formula; symmetry; case; method; remark; result
CuCo₃Mo₂; No. 187; -; HSE12; doubtful; volume per atom 13.8 Å³/atom
Al₂Ag₂La; No. 139; +2% uniaxial strain along [110]; hybrid DFT (HSE06); -; "density of states within about 0.2 eV of the Fermi energy 0.439 states/eV per atom; strain energy 2.111 meV atom⁻¹; σ (uniaxial, tension positive) 1.508 GPa"
Co₄AlNb; No. 216; -; PET-OMat-S (machine-learned potential); -; lowest zone-center optical phonon frequency (negative if imaginary) -35.39 cm^-1
Cu₂SiTe₃; No. 44; -; DFT (PBEsol); -; density of states within about 0.2 eV of the Fermi energy 0.139 states/eV per atom
Ag₂InAu; No. 123; -; MS2; -; density of states within about 0.2 eV of the Fermi energy 0.263 states/eV per atom
Co2PdPt; P4/mmm; -; DFT (PBEsol); -; magnetization M 1.12 μ_B/atom
In₃BN₂P₂; No. 156; -; DFT (PBEsol); without LO-TO splitting; highest phonon wavenumber at q = 0 (without LO–TO splitting) 908 cm^-1
Y6Cu2AlIn3; I4mm; -; DFT (r2SCAN); without LO-TO splitting; highest phonon wavenumber at q = 0 (without LO–TO splitting) 235 cm^-1
TiPd2Zn3; P4mm; -; DFT (r2SCAN); -; "length of lattice vector a 3.183 angstrom; c-axis lattice parameter 8.597 angstrom; ρ_calc 8.711 g/cm3; mean distance to the closest neighbouring atom 2.650 angstrom"
KSnSeS2; P1; -; hybrid DFT (HSE06); -; calculated band gap 2.26 eV
Ni₃CoS₄; No. 215; -; DFT (r2SCAN); -; E_f -0.44 eV per atom
Al₂LaCaSi₂; No. 12; -; r²SCAN+SOC; -; density of states within about 0.4 eV of the Fermi energy 0.411 states/eV per atom
CrB-type YGe; No. 63; +3.6% shear strain between [010] and [100]; MS0; -; "density of states within about 0.2 eV of the Fermi energy 0.473 states/eV per atom; average electron speed at the Fermi level 4.862 10⁵ m/s; strain energy 4.694 meV atom⁻¹; σ_shear 1.879 GPa"
Sr₃BaH₄N₄; No. 44; -; DFT (PBEsol); doubtful; "⟨ε_∞⟩ 4.626; directionally averaged long-wavelength refractive index 2.151"
Al₄Pt₂RhCu; No. 99; -; DFT (PBEsol); -; "density of states within about 0.2 eV of the Fermi energy 0.355 states/eV per atom; second-order elastic constant C11 187.2 GPa; second-order elastic constant C12 199.4 GPa; second-order elastic constant C13 154.5 GPa; second-order elastic constant C33 253.8 GPa; second-order elastic constant C44 96.79 GPa"
Ti₄O; No. 221; on the lattice of Zr4O; r²SCAN+SOC; -; calculated band gap 0.00 eV